Simulation summary

formula & symmetry & system & method & remark & E$_{vac}$ − E$_{F}$ [eV] \\
\hline
SnLiAs & R$\bar{3}$m & (10$\bar{1}$1) face, thickness t = 3.6 Å & PBEsol & - & 3.8 \\
Pd7InSb2As2 & C2/m & (100) surface, 8.1 Å film & r2SCAN+D3(BJ)-ATM & - & 4.5 \\
SnCuNi$_{4}$ & C2/m & (1 1 0) face, thickness t = 13.0 Å & vdW-DF & - & 4.2 \\
Al$_{3}$AuRh$_{2}$Zr$_{3}$ & P$\bar{6}$2m & (10$\bar{1}$0) face, thickness t = 6.3 Å & WC & - & 3.5 \\
Bi$_{2}$PdLa & - & slab cut parallel to the (101) plane, roughly 8 angstroms thick, using the ordered phase's crystallographic axes & HSE06 & - & 4.2 \\
Ba$_{3}$O & Cmme & (1 1 0) face, thickness t = 6.0 Å & PBEsol+D3(BJ) & - & 2.2 \\
Pt$_{5}$Ru & P4/mmm & (1 0 1) face, thickness t = 8.0 Å & PBEsol & - & 5.4 \\
PtAu3 & P-6m2 & (11-20) surface, 4.2 Å film & HSE06 & - & 4.9 \\
AlAgLa$_{4}$ & P4/mmm & (1 1 0) face, thickness t = 10.9 Å & PBEsol & - & 3.2 \\
W$_{4}$Ti$_{3}$ & Fmm2 & (0 1 0) face, thickness t = 11.3 Å & r²SCAN & - & 4.7 \\
AgNbTaS$_{4}$ & - & neutral Nb vacancy in a sheet, 28 atoms per supercell & HSE12s+SOC & doubtful & 6.5 \\
HfSTe & P2/m & sheet, 4 layers & HSE06+D3(BJ) & doubtful & 5.0 \\
RhIrW$_{2}$ & - & slab cut parallel to the (110) plane, approximately 8 Å thick, with Co on the outermost Rh sites & HSE06 & doubtful & 4.6 \\
CoMo$_{2}$B$_{2}$ & Immm & (1 0 0) face, thickness t = 9.4 Å & PBEsol & - & 4.5 \\
LaNi2Zn5 & Immm & (010) surface, 7.2 Å film & PBEsol & - & 4.0 \\
In$_{2}$NiPt$_{3}$La$_{2}$ & P3m1 & (11$\bar{2}$0) face, thickness t = 4.6 Å & optB88-vdW & - & 3.1 \\
Ni$_{4}$MnGe & - & slab cut parallel to the (100) plane, thickness ≈ 11 Å, indices referred to the ordered cell, Fe substituted for the outermost Ni & r²SCAN & doubtful & 3.8 \\
Pd8In & - & (110) film, about 12 Å thick ({100} on the underlying cubic axes) & HSE06 & - & 5.0 \\
Hf2Au3 & P4/nmm & (100) surface, 8.8 Å film & r²SCAN & - & 4.0 \\
Bi$_{2}$Ti & Fddd & (0 1 0) face, thickness t = 10.1 Å & PBEsol & - & 4.1 \\
CaZnGa3 & - & (100) film, about 8 Å thick & r²SCAN & - & 4.0 \\
GaCu$_{2}$PtSc$_{4}$ & R$\bar{3}$m & (10$\bar{1}$0) face, thickness t = 6.6 Å & r²SCAN & - & 3.4 \\
L12 Rh$_{3}$Sc & - & (1 1 1) face, thickness t = 4.5 Å & rVV10 & - & 4.7 \\
TiZr$_{2}$HfN$_{4}$ & P4mm & (1 1 0) face, thickness t = 4.5 Å & optB88-vdW & - & 3.0 \\